Calculated properties

[LAK on r²SCAN geometries] amorphous Ga-Zn-O with Ga:Zn = 2:1, O atom (bonded to 2 Ga and 1 Zn; 2.62 Å from the defect) at an O vacancy holding one H (charge +1; as H on metal; the missing O was bonded to 2 Ga and 1 Zn; nearest metals Ga at 2.1 Å, Zn at 2.4 Å, Ga at 2.5 Å, Ga at 2.6 Å and Zn at 3.2 Å) (remark: such values missed their lab check; a learned potential made the glass): quadrupole coupling C_Q of ¹⁷O = 4.87 MHz
[HSE06 on r²SCAN geometries] amorphous mixed oxide of indium, gallium and zinc in the atomic proportions 3:1:1, O atom (bonded to 2 In, 1 Ga and 1 Zn; 2.22 Å from the defect) at an O vacancy with one H 4.0 Å away (charge -1; as H on metal; the missing O was bonded to 2 In and 2 Zn; the metals nearest to the vacant site are Ga at 1.6 Å, In at 1.6 Å, Zn at 2.1 Å, Ga at 3.2 Å and Zn at 3.4 Å) (remark: such values missed their lab check; a learned potential made the glass; it may ionize in a larger cell; metals trap two of the electrons, and in HSE06 such forms are almost never as stable as charge +1): quadrupole coupling C_Q of ¹⁷O = 2.72 MHz
[r²SCAN with semicore states] amorphous InGaZnO₄ quenched at 3 K/ps, O atom (bonded to 3 In and 1 Ga at 1.80 to 2.52 Å), non-defective cell, melt-quench realization 6 (remark: such values missed their lab check; a learned potential made the glass; the sign means little, as η is near 1): quadrupole coupling C_Q of ¹⁷O = -2.30 MHz
[r2SCAN] amorphous In-Ga oxide (In:Ga = 1:2), O atom (neighbours Ga at 2.04 Å (which has 5 O), In at 2.14 Å (5 O), In at 2.26 Å (6 O), In at 2.26 Å (5 O); 2.24 Å from the defect) at an O vacancy (charge +2; the missing O was bonded to 3 In and 1 Ga; nearest metals In at 2.3 Å, In at 2.3 Å, Ga at 2.5 Å, In at 2.9 Å and Ga at 3.6 Å) (remark: such values missed their lab check; a learned potential made the glass; includes a lasting rearrangement of the glass): quadrupole coupling C_Q of ¹⁷O = 1.67 MHz, field-gradient asymmetry η = 0.64
[LAK on r²SCAN geometries] amorphous In-Zn oxide (In:Zn = 2:1), O atom (bonded to 3 In and 1 Zn; 3.68 Å from the defect) at an O vacancy holding one H (charge +1; as H on metal; the missing O was bonded to 4 In; nearest metals In at 2.1 Å, In at 2.2 Å, In at 2.4 Å, In at 2.8 Å and Zn at 3.7 Å) (remark: such values missed their lab check; a learned potential made the glass; the structure isn't a minimum in HSE06): quadrupole coupling C_Q of ¹⁷O = 1.14 MHz
[r2SCAN] amorphous In-Ga-Zn oxide (In:Ga:Zn = 1:4:1), O atom (bonded to 1 In and 2 Ga; 2.85 Å from the defect) at an O vacancy (charge +2; the missing O was bonded to 1 In, 1 Ga and 1 Zn; nearest metals Zn at 2.2 Å, In at 2.4 Å, Ga at 2.7 Å, Ga at 3.2 Å and Ga at 3.8 Å) (remark: such values missed their lab check; a learned potential made the glass): quadrupole coupling C_Q of ¹⁷O = 6.23 MHz, field-gradient asymmetry η = 0.12
[LAK on r²SCAN geometries] amorphous In-Ga-Zn oxide (In:Ga:Zn = 1:3:6), O atom (bonded to 1 In and 3 Zn; 3.39 Å from the defect) at an O vacancy holding one H (charge -1; as H on metal; the missing O was bonded to 1 Ga and 3 Zn; nearest metals Zn at 1.5 Å, Ga at 1.7 Å, Zn at 2.0 Å, Zn at 2.3 Å and Ga at 3.4 Å) (remark: such values missed their lab check; a learned potential made the glass; metals trap two of the electrons, and in HSE06 such forms are almost never as stable as charge +1): quadrupole coupling C_Q of ¹⁷O = 1.39 MHz
[HSE06 on r²SCAN geometries] amorphous In-Zn-O with In:Zn = 1:2, O atom (bonded to 1 In and 3 Zn; 3.23 Å from the defect) at an O vacancy (charge 0; the missing O was bonded to 1 In and 3 Zn; nearest metals Zn at 1.5 Å, Zn at 1.7 Å, Zn at 1.8 Å, In at 2.8 Å and In at 2.9 Å) (remark: such values missed their lab check; a learned potential made the glass): quadrupole coupling C_Q of ¹⁷O = 2.69 MHz
[r²SCAN with semicore states] amorphous In-Ga-O with In:Ga = 1:5, O atom (bonded to 4 Ga at 1.88 to 2.17 Å), non-defective cell, melt-quench realization 5 (remark: such values missed their lab check; a learned potential made the glass): quadrupole coupling C_Q of ¹⁷O = -2.03 MHz
[HSE06 on r²SCAN geometries] amorphous mixed oxide of indium, gallium and zinc in the atomic proportions 3:2:1, O atom (bonded to 1 In and 2 Ga; 2.76 Å from the defect) at an O vacancy (charge 0; the missing O was bonded to 1 In and 2 Ga; nearest metals Ga at 1.5 Å, In at 1.9 Å, Ga at 2.2 Å, Ga at 3.4 Å and Ga at 3.5 Å) (remark: such values missed their lab check; a learned potential made the glass): quadrupole coupling C_Q of ¹⁷O = 4.46 MHz
[HSE06 on r²SCAN geometries] amorphous In-Ga oxide (In:Ga = 3:1), O atom (neighbours In at 2.10 Å (which has 5 O), In at 2.18 Å (5 O), In at 2.35 Å (5 O), In at 2.38 Å (5 O); 2.6 Å from the defect) at an O vacancy holding two H (charge 0; as two H on metals; the missing O was bonded to 4 In; nearest metals In at 2.2 Å, In at 2.2 Å, In at 2.2 Å, In at 2.4 Å and In at 3.7 Å) (remark: such values missed their lab check; a learned potential made the glass): quadrupole coupling C_Q of ¹⁷O = -1.87 MHz, field-gradient asymmetry η = 0.42
[HSE06 on r²SCAN geometries] amorphous In-Ga-O with In:Ga = 2:1, O atom (bonded to 3 In and 1 Ga; 3.72 Å from the defect) at interstitial H (charge +1; as a hydroxyl; nearest metals In at 2.5 Å, In at 2.7 Å, Ga at 2.7 Å, In at 2.7 Å and In at 2.9 Å) (remark: such values missed their lab check; a learned potential made the glass): quadrupole coupling C_Q of ¹⁷O = -2.65 MHz